{"compound": "orthorhombic CeK3P2", "space_group": "Ibam, no. 72", "method": "r2SCAN+rVV10", "distance to the convex hull [meV per atom]": 94, "cohesive energy per atom [eV atom⁻¹]": 3.09, "mass density [g/cc]": 2.45}
{"compound": "hexagonal Cu3Ga", "space_group": "P6_3/mmc, no. 194", "method": "r²SCAN", "Cu 3d PDOS at E_F (states/eV/Cu atom)": 0.11, "Ga 4s PDOS at E_F (states/eV/Ga atom)": 0.090, "Ga 4p PDOS at E_F (states/eV/Ga atom)": 0.48}